At the DFT (PBEsol) level, Hg₄ZnSe₅ [I4̄m2, tetragonal] (cell parameters taken from CdHg₄Se₅) shows a mean nearest-neighbour distance of 2.636 Å and a mean distance d_avg of the 4 nearest atoms from the Zn site of 2.522 Å.
According to r2SCAN meta-GGA, Fe₃Ge [Pm3̄m, cubic] (-3% [111] uniaxial strain, lateral dimensions fixed) has a mean nearest-neighbour distance of 2.541 Å, a minimum first-shell coordination distance d_min of Ge of 2.541 Å and a maximum distance from Ge to its first-shell neighbors of 2.592 Å.
According to r2SCAN meta-GGA, HgBaNaSb [F4̄3m, cubic] (cell parameters taken from NaCaHgSb) has a mean nearest-neighbour distance of 3.278 Å and a mean distance d_avg of the 8 nearest atoms from the Ba site of 3.278 Å.
At the r2SCAN meta-GGA level, SnCd₂S₂Te [P3m1, trigonal] (cell parameters taken from Pb₂SnS₂Te) shows a mean nearest-neighbour distance of 2.682 Å and a mean distance d_avg of the 6 nearest atoms from the Cd site of 3.094 Å.
According to r2SCAN meta-GGA, CdZn₂O₃ [Immm, orthorhombic] (remark: doubtful) has a mean nearest-neighbour distance of 1.899 Å, a lattice parameter b of 4.687 Å, a unit-cell edge length c of 10.74 Å and a mean radius of the first coordination shell around the zinc site of 1.809 Å.
At the r2SCAN meta-GGA level, TiO₂ [Pa3̄, cubic] (cell parameters taken from GeO₂) shows a mean nearest-neighbour distance of 1.918 Å and a mean distance d_avg of the 6 nearest atoms from the Ti site of 1.918 Å.
At the HSE06 hybrid DFT level, Al₂La₂O₂Se₃S [Pmc2₁, orthorhombic] (cell parameters taken from La₂Ga₂O₂Se₃S) shows a mean nearest-neighbour distance of 2.179 Å and a mean distance d_avg of the 2 nearest atoms from the Al site of 1.792 Å.
According to DFT (PBEsol), IrCoLuGe₂ [I4̄m2, tetragonal] (cell parameters taken from LaCoIrGe₂) has a mean nearest-neighbour distance of 2.578 Å and a mean distance d_avg of the 16 nearest atoms from the Lu site of 3.248 Å.
At the r2SCAN meta-GGA level, SnPdPtMg [F4̄3m, cubic] (cell parameters taken from MgPtPdAl) shows a mean nearest-neighbour distance of 2.679 Å and a mean distance d_avg of the 8 nearest atoms from the Sn site of 2.679 Å.
According to r2SCAN meta-GGA, CuMoTiHf [P4mm, tetragonal] (cell parameters taken from HfTiMoPd) has a mean nearest-neighbour distance of 2.761 Å and a mean distance d_avg of the 14 nearest atoms from the Cu site of 3.000 Å.
According to HSE06 hybrid DFT, BaCaSbF [P4/nmm] (on the lattice of BaCaAsF) has a mean nearest-neighbour distance of 2.850 Å and a mean distance d_avg of the 4 nearest atoms from the Sb site of 3.053 Å.
At the r2SCAN meta-GGA level, Cd2Al2O5 [Ima2] (on the lattice of Ca2Al2O5) shows a mean nearest-neighbour distance of 1.914 Å and a mean distance d_avg of the 7 nearest atoms from the Cd site of 2.417 Å.
According to HSE06+D3, Y₂O₂BrI [P4mm, tetragonal] ([110], [001] shear strain component = +4.5%) has a mean nearest-neighbour distance of 2.556 Å, a minimum first-shell coordination distance d_min of O of 2.221 Å and a maximum distance from O to its first-shell neighbors of 2.224 Å.
According to r2SCAN meta-GGA, powellite (MoCaO₄) (under biaxial strain of +2% in the (001) plane, other dimensions fixed) has a mean nearest-neighbour distance of 1.893 Å, a minimum first-shell coordination distance d_min of Ca of 2.458 Å and a maximum distance from Ca to its first-shell neighbors of 2.537 Å.
According to r2SCAN+D3(BJ), TaBS [R3̄m, rhombohedral] (cell parameters taken from TaBSe) has a mean nearest-neighbour distance of 2.255 Å and a mean distance d_avg of the 3 nearest atoms from the S site of 2.469 Å.
At the HSE06 hybrid DFT level, MgP₂O₆ [P3̄1m, trigonal] (cell parameters taken from MgAs₂O₆) shows a mean nearest-neighbour distance of 1.812 Å and a mean distance d_avg of the 6 nearest atoms from the P site of 1.757 Å.